First-principles data

bare Ta(110), surface Ta atom (bonded to H and 10 Ta; level with the adsorbate-free surface's top heavy atom; one of 2 alike) beside reacted AlMe2(OiPr) (split into C5H12AlO (on Ta) and H (on Ta)), coverage 0.81 per nm² by r2SCAN+rVV10 (remark: other products may be lower) => bond length Ta-H 1.99 Å, shortest bond length Ta-Ta 2.78 Å, longest bond length Ta-Ta 3.31 Å
bare θ-TaN(0001), ending in Ta, surface Ta atom (bonded to H and 3 N, and to N and C of the adsorbate; level with the adsorbate-free surface's top heavy atom; one of 2 alike) beside reacted SiMe2(NMe2)2 (split into C4H12NSi (on Ta) and C2H6N (on Ta)), coverage 1.12 per nm² by r2SCAN+rVV10 (remark: the surface is metastable, as it has a lower form; other products may be lower) => bond length Ta-H 2.03 Å, shortest bond length Ta-N 2.23 Å, longest bond length Ta-N 2.26 Å, bond length Ta-N (to the adsorbate) 2.34 Å, bond length Ta-C (to the adsorbate) 2.49 Å